Simulation summary

| formula | case | functional | remark | segregation energy from the tenth atomic layer to the second atomic layer (negative if favourable) [eV] | segregation energy from the tenth atomic layer to the fourth atomic layer (negative if favourable) [eV] | segregation energy from the tenth atomic layer to the sixth atomic layer (negative if favourable) [eV] | segregation energy from the tenth atomic layer to the eighth atomic layer (negative if favourable) [eV] |
|---|---|---|---|---|---|---|---|
| GaP(001) 2×2 surface under H coverage | neutral Mg atom on Ga's site, one hydrogen atom per dimer, 1.18 nm² surface cell | rev-vdW-DF2//r2SCAN+rVV10 | r2SCAN+rVV10 missed its lab check | -0.46 | -0.38 | -0.01 | -0.07 |